{"compound": "monoclinic rubidium actinium bismuth sulfide Rb2AcBiS4", "space_group": "P2/m, no. 10", "system": "under 4 GPa pressure", "method": "PBEsol", "remark": "without LO-TO splitting", "highest phonon wavenumber at q = 0 (without LO–TO splitting) [cm-1]": 271}
{"compound": "monoclinic MgCd3SeSTe2", "space_group": "Pm, no. 6", "method": "PBEsol", "remark": "without LO-TO splitting", "highest phonon wavenumber at q = 0 (without LO–TO splitting) [cm-1]": 304}